Calculated properties

| crystal | symmetry | system | method | remark | result |
|---|---|---|---|---|---|
| HfZrO4 | Pc | Cu on Hf's site, polar orthorhombic phase, Hf and Zr in alternate (001) planes, charge -2, spin 1/2, about C1 symmetry, nucleus: Hf with 7 O at 2.04 to 2.30 Å, 3.65 Å from the atom with the most spin | DD-PBE0 on HSE06 geometries | - | atomic spin population (Voronoi partitioning) 0.002 electrons |
| diamond cubic Si | Fd-3m | interstitial Ta, charge +2, spin 3/2, about Td symmetry, nucleus: Ta with 10 Si at 2.49 to 2.79 Å, part of the defect and with the most spin | r2SCAN on HSE06 geometries | sensitive to the k-mesh | atomic spin population (Voronoi partitioning) 0.955 electrons |
| C | Fd-3m | Cu on C's site, charge 0, spin 3/2, about Td symmetry, nucleus: C with 4 C at 1.53 to 1.55 Å, 3.92 Å from the atom with the most spin, mean of 12 alike | r2SCAN on HSE06 geometries | - | atomic spin population (Voronoi partitioning) 0.034 electrons |
| 4H-SiC | P63mc | Ni on Si's site, 4H polytype, charge +1, spin 1/2, on the hexagonal site of Si, about Cs symmetry, nucleus: Ni with 4 C at 1.92 to 1.94 Å, part of the defect and with the most spin | DD-PBE0 on HSE06 geometries | - | atomic spin population (Voronoi partitioning) 0.561 electrons |
| alpha-quartz silicon(IV) oxide | - | As on the Si site paired with interstitial F, charge +1, spin 1/2, about C1 symmetry, nucleus: Si with 4 O at 1.60 to 1.65 Å, 2.57 Å from the atom with the most spin | PBEsol on HSE06 geometries | - | atomic spin population (Voronoi partitioning) -0.004 electrons |
| beta-Si3N4 | P63/m | interstitial Fe, charge -2, spin 1, about Cs symmetry, nucleus: Si with 4 N at 1.80 to 1.82 Å and 1 Fe at 2.42 Å, 2.42 Å from the atom with the most spin | DD-PBE0 on HSE06 geometries | - | atomic spin population (Voronoi partitioning) -0.071 electrons |
| monoclinic HfO2 | P21/c | Fe on Hf's site, charge -2, spin 2, about C1 symmetry, nucleus: Fe with 6 O at 2.09 to 2.32 Å, part of the defect and with the most spin | HSE06 | - | atomic spin population (Voronoi partitioning) 3.737 electrons; site-projected net spin of s character (PAW sphere) 0.014 electrons; Np↑ − Np↓ in the atom's PAW sphere 0.016 electrons; d-projected spin magnetization within the atom's PAW sphere 3.661 electrons |
| hafnium(IV) silicate | I41/amd | Al on the Si site, charge 0, spin 1/2, about Cs symmetry, nucleus: Hf with 8 O at 2.09 to 2.35 Å, 2.35 Å from the atom with the most spin | DD-PBE0 on HSE06 geometries | a lower, rearranged state exists | atomic spin population (Voronoi partitioning) -0.009 electrons |
| zinc-blende GaAs | F-43m | O on As's site, charge 0, spin 1/2, about C3v symmetry, nucleus: As with 4 Ga at 2.45 to 2.46 Å, 10.08 Å from the atom with the most spin, mean of 3 alike | PBEsol on HSE06 geometries | this charge is never the stable one | atomic spin population (Voronoi partitioning) 0.004 electrons |
| zinc-blende Si0.5Ge0.5 | - | vacancy on the Ge sublattice, an ordered alloy, charge -1, spin 1/2, about Cs symmetry, nucleus: Si with 4 Ge at 2.40 to 2.43 Å, 7.52 Å from the atom with the most spin | HSE06 | a lower, rearranged state exists; the state is in doubt; the ground state is unsure | atomic spin population (Voronoi partitioning) 0.034 electrons; site-projected net spin of s character (PAW sphere) 0.003 electrons; Np↑ − Np↓ in the atom's PAW sphere 0.013 electrons; d-projected spin magnetization within the atom's PAW sphere 0.001 electrons |
| rutile SnO2 | P42/mnm | vacancy of Sn, charge -1, spin 1/2, about C1 symmetry, nucleus: Sn with 6 O at 2.00 to 2.26 Å, 3.07 Å from the atom with the most spin | r2SCAN on HSE06 geometries | the state is in doubt | atomic spin population (Voronoi partitioning) -0.001 electrons |
| α-gallium mononitride | - | P on the N site paired with interstitial H, charge 0, spin 1/2, about Cs symmetry, nucleus: P with 1 H at 1.69 Å and 4 Ga at 2.22 to 2.27 Å, part of the defect, 1.69 Å from the atom with the most spin | r2SCAN on HSE06 geometries | this charge is never the stable one | atomic spin population (Voronoi partitioning) 0.150 electrons |